DFT results

formula	space group	system	method	remark	result
Y2HfP3	#139	neutral Hf-on-Y antisite, 30-atom supercell, elemental reference states	HSE06	doubtful: it includes the strain energy of another functional's geometry	formation enthalpy 1.1 eV
(10-10)-oriented YSc2S3 surface	#164	9.6 Å thick film	HSEsol+SOC	-	vacuum work function 3.7 eV
InGaPSb	#156	substitutional S impurity at the P site, sublattice concentration 1/9	r2SCAN	-	unit cell dimension a 4.275 Å; c-axis lattice parameter 6.957 Å; average distance from the dopant site to its 4 nearest neighbors 2.630 Å; ΔV/V (per-atom volumes) 1.150 %
Ca2ScTaO6	#225	-	r2SCAN	doubtful	hole effective mass (harmonic mean over directions) 1.283 mₑ
Ca2Mg2Cu	-	(11-20) surface slab, film thickness ~8 Å, plane indexed on the ordered lattice, Li replacing the outermost Ca atoms	r2SCAN	-	vacuum work function 3.4 eV
Ca3IrAl3Si2	#189	-	PBEsol	-	formation energy from the elements -0.6 eV atom⁻¹
Ga3Al4P6Sb	R3m	neutral P vacancy (site 2 of 6), 42-atom cell, from the pure elements	PBEsol	-	formation enthalpy 3.6 eV
(1 0 0)-oriented RbSnCl3 surface	#11	11.0 Å thick film	HSEsol	-	calculated electronic band gap 4.2 eV
FeCo2Ge	#225	-	PBEsol+DMFT	-	max. long-lived d moment (PM state) 2.536 Bohr magnetons; maximum instantaneous local moment of a d shell 2.733 Bohr magnetons
NiSe	#164	two-dimensional (2D) nanosheet, 1L	PBEsol+DMFT	-	max. long-lived d moment (PM state) 0.112 Bohr magnetons; maximum instantaneous local moment of a d shell 1.076 Bohr magnetons; ratio of the quasiparticle effective mass to the band mass 1.338
(1 0 0)-oriented Ta2WB2 surface	#127	12.1 Å thick film	r2SCAN+SOC	-	average DOS within approximately ±0.2 eV of the Fermi level 0.387 states/eV per atom
Zr2MnPt9	#123	neutral N interstitial, calculated in a cell of 24 atoms	HISS	doubtful: the result may have an error that comes from the set-up or the analysis	max. atomic spin moment ms 4.081 Bohr magnetons